Task: estimate the PBEsol result for Ti3AlN [Pm-3m] (wavelength: 633, thickness: 10).
Answer: ⟨σ_abs⟩/V over the 400–700 nm band for a small sphere in H₂O 11.6 μm² per μm³, ⟨σ_abs⟩/V over the 700–1350 nm band for a small sphere in H₂O 5.5 μm² per μm³ and average interband ε_2 from 800 to 2500 nm 27.2

Q: What does PBEsol give for orthorhombic GeLa4Te3 [Cmmm, no. 65] (wavelength: 633, thickness: 10)?
A: The ⟨σ_abs⟩/V over the 400–700 nm band for a small sphere in H₂O is 13.5 μm² per μm³, the ⟨σ_abs⟩/V over the 700–1350 nm band for a small sphere in H₂O is 11.1 μm² per μm³ and the average interband ε_2 from 800 to 2500 nm is 6.6.

Task: estimate the r2SCAN result for tetragonal CCoEr [P4_2/mmc, no. 131].
Answer: ⟨σ_abs⟩/V over the 400–700 nm band for a small sphere in H₂O 17.4 μm² per μm³

Q: What does r2SCAN+rVV10 give for rhombohedral Bi3Cu2O14Sb3 [R-3m, no. 166]?
A: The ⟨σ_abs⟩/V over the 400–700 nm band for a small sphere in H₂O is 1.4 μm² per μm³.

Q: What does r2SCAN give for Fe2MnSi [Fm-3m]?
A: The ⟨σ_abs⟩/V over the 400–700 nm band for a small sphere in H₂O is 8.2 μm² per μm³.

Q: What does PBEsol give for cubic NbSnTi2 [Fm-3m, no. 225] (wavelength: 633, thickness: 10)?
A: The ⟨σ_abs⟩/V over the 400–700 nm band for a small sphere in H₂O is 12.8 μm² per μm³, the ⟨σ_abs⟩/V over the 700–1350 nm band for a small sphere in H₂O is 3.8 μm² per μm³ and the average interband ε_2 from 800 to 2500 nm is 40.1.

Q: What does PBEsol give for tetragonal Au2Si2Y [I4/mmm, no. 139] (wavelength: 633, thickness: 10)?
A: The ⟨σ_abs⟩/V over the 400–700 nm band for a small sphere in H₂O is 12.6 μm² per μm³, the ⟨σ_abs⟩/V over the 700–1350 nm band for a small sphere in H₂O is 5.7 μm² per μm³ and the average interband ε_2 from 800 to 2500 nm is 26.8.

Q: What does PBEsol give for orthorhombic NiSi2Sm3 [Pnma, no. 62] (wavelength: 633, thickness: 10)?
A: The ⟨σ_abs⟩/V over the 400–700 nm band for a small sphere in H₂O is 17.2 μm² per μm³, the ⟨σ_abs⟩/V over the 700–1350 nm band for a small sphere in H₂O is 5.4 μm² per μm³ and the average interband ε_2 from 800 to 2500 nm is 32.6.

Task: estimate the PBEsol result for hexagonal OSn3Ti5 [P6_3/mcm, no. 193] (wavelength: 633, thickness: 10).
Answer: ⟨σ_abs⟩/V over the 400–700 nm band for a small sphere in H₂O 14.6 μm² per μm³, ⟨σ_abs⟩/V over the 700–1350 nm band for a small sphere in H₂O 5.0 μm² per μm³ and average interband ε_2 from 800 to 2500 nm 30.6

Q: What does r2SCAN give for pyrochlore Dy2O7V2?
A: The ⟨σ_abs⟩/V over the 400–700 nm band for a small sphere in H₂O is 3.8 μm² per μm³.

Q: What does r2SCAN give for orthorhombic AsC2Sc4 [Cmcm, no. 63]?
A: The ⟨σ_abs⟩/V over the 400–700 nm band for a small sphere in H₂O is 11.9 μm² per μm³.

Task: estimate the r2SCAN result for orthorhombic C4FeSc3 [Immm, no. 71].
Answer: ⟨σ_abs⟩/V over the 400–700 nm band for a small sphere in H₂O 14.7 μm² per μm³